Computed values

r²SCAN+rVV10 gives a free-standing (111) slab of polar orthorhombic (Pca21) HfO2 with 5 cation layers (c-axis polarization, 2 H2O added to each side of the slab, in-plane cell area 45 Å²) (remark: not checked against measurements) a ⟨d_M–O⟩ for μ_3-O at the positive polar surface of 2.13 angstrom, an avg. Bader charge of O (CN = 3, +P surface) of -1.33 e, a ⟨d_M–O⟩ for μ_4-O at the positive polar surface of 2.19 angstrom, an avg. Bader charge of O (CN = 4, +P surface) of -1.35 e, a mean bond distance to the cation for 1-coordinate OH on the positively polarised face of 2.01 angstrom and a mean Bader charge on OH bonded to 1 cation at the positive polar face of -0.67 e.